Calculated properties

According to HSE06, ScHf3C2Te2 in #164 (ordered P-3m1 structure with 17% unlike-atom pairs) (remark: doubtful: it includes the strain energy of another functional's geometry) has a ΔE relative to the P3m1 configuration of -0.318 meV per atom.
According to r2SCAN, TiNi2Pd in #123 has a density of states within about 0.2 eV of the Fermi energy of 0.463 states/eV per atom, a mean Fermi velocity ⟨v_F⟩ of 2.047 10⁵ m/s, a Voigt–Reuss–Hill shear modulus of 99.31 GPa, a polycrystalline Young's modulus (Hill) of 256.7 GPa, an elastic modulus C11 of 306.8 GPa and an elastic modulus C12 of 148.8 GPa.
At the optB88-vdW level, PbSb in #160 shows a volume of 37.4 Å^3/atom.
At the PBEsol level, Sn6PdSe2 in #189 shows an E_form of -0.16 eV/atom.